DFT results

r2SCAN+rVV10 gives initially adsorbate-free anatase TiO₂(001) with 5.5 × 10¹⁴ O atoms/cm² replaced, 2 Cl for each O (1.28 nm² cell) (remark: a rebuilt layer, which a real surface needn't reach; the starting surface has a lower form) an E_VBM − E_vac for the upper half of the slab of -7.76 eV and a LUMO energy of the top half of the slab with respect to the vacuum level of -5.93 eV.

ωB97M-V//ωB97X-D3(BJ) predicts that the gas-phase dissociative ionization e⁻ + Y(NH2)(NEtMe)2 → Y(NH2)(NEtMe) + NEtMe⁺ (rearranged) + 2 e⁻ (remark: not checked against measurements) has an E_th (thermochemical, 0 K) of 8.79 eV.

r2SCAN+rVV10//rev-vdW-DF2 predicts that Al-terminated NiAl(100) slab carrying adsorbed Al(CH₃CH(CH₂)CH₃)F₂ (remark: the same calculation in rev-vdW-DF2 missed its lab check) has an adsorbate binding energy (negative = attractive) of -3.00 eV and a formation energy referenced to solid Al and gas-phase CH₄, HF and H₂ of -2.84 eV.

DD-RSH-CAM predicts that Sn(Cd) in zinc-blende cadmium telluride has a 300 K emission peak width (FWHM) for capture of a CBM electron by the +2 charge state of 0.33 eV.

harmonic transition-state theory on rev-vdW-DF2 gives surface HBr dissociation, HBr* → Br* + H*, on Mo–Si-terminated tetragonal MoSi₂(110) (remark: this method missed its lab check on barriers; the saddle is mainly another motion than the bond's breaking) a log10 k_f(200 °C) in s⁻¹ of 12.6, a log10 k_f(300 °C) in s⁻¹ of 12.7, a log10 k_f(400 °C) in s⁻¹ of 12.7, a log10 of the reverse reaction rate per site in s⁻¹ at unit coverages and 300 °C of 1.6 and a log10 of the probability of reaction per surface impingement from the gas at 300 °C of 0.0.

DFT (r2SCAN) predicts that N_As at the perfect screw dislocation in cubic gallium(III) arsenide (GaAs) [F4̄3m] (Burgers vector 1/2⟨110⟩, line along ⟨110⟩, core structure: glide set, reconstructed with a double period, one defect per 16.0 Å of line) (remark: not checked against measurements) has a Fermi level above the bulk VBM at which the defect at the core changes between charge states 0 and -2 of 0.51 eV.

DFT (r2SCAN) predicts that an O atom (bonded to 2 Ga; to 3 Ga without the defect; 3.83 Å from the defect) at an O vacancy (charge +2; the missing O was bonded to 3 Ga; nearest metals Ga at 1.8 Å, Ga at 2.4 Å, Ga at 2.6 Å, Ga at 2.9 Å and Ga at 3.3 Å) in amorphous ternary oxide containing gallium and zinc in a mole ratio of 5 to 1 (remark: such values missed their lab check; a learned potential made the glass; includes a lasting rearrangement of the glass) has a ¹⁷O quadrupolar coupling constant C_Q of 5.68 MHz and a quadrupolar asymmetry parameter η_Q of 0.82.

rev-vdW-DF2 gives the reaction Si2H6* + Cl* → SiH3SiH2* + HCl* on Ni/Si-terminated NiSi(010) (axes b < a < c) (remark: this method missed its lab check; an adsorbate has partly split; the barrier may be far too high, as the path may not begin at the reactant's lowest pose) a barrier height from the separately adsorbed reactants of 1.29 eV.

HSE06 on r2SCAN geometries gives Pd interstitial in a-Si₃N₄ (Fermi level at mid-gap) (remark: not checked against measurements; a learned potential made the glass; the guest binds to a flaw of the glass in some cells) an equilibrium charge state of 0.00 e.

r2SCAN-D4/SMD//B3LYP-D4 gives the wet-etch step in which aqueous OH⁻ breaks the In-As bond of the InAs cluster model In(OH)₂(H₂O)-AsH₂ (no further explicit waters, etchant at 1 mol/L, hydrolysis) (remark: this method missed its lab check; the change with temperature is unreliable; the metal has fewer neighbors than in many solids, so may react far more easily than its film; the metal may hold too few waters; with so few waters the barrier may be far off; ωB97M-V's barriers on metals are below measured ones) a log₁₀(k_TST/s⁻¹) per bond (80 °C, [etchant] = 1 M) of -2.2.

DFT (PBEsol) gives monolayer α-In₂Se₃-type GaInSe₃ whose planes run Se, Ga, Se, In, Se from the bottom (the polar form is the one with its fourfold metal below, in the reversed form with its fourfold metal above, on the polar form's lattice) (remark: not checked against measurements) a VBM relative to the vacuum level above of -5.196 eV and a conduction band minimum relative to the top vacuum level of -4.130 eV.

r2SCAN+rVV10//rev-vdW-DF2 predicts that CHCHCCHCH(ads) → CHCHCCHC(ads) + H(ads) on Al/Cu-terminated η2-CuAl(001) in the b < c < a axis setting (remark: the same calculation in rev-vdW-DF2 missed its lab check) has a forward barrier E_a,fwd, referenced to the adsorbed reactant of 2.04 eV.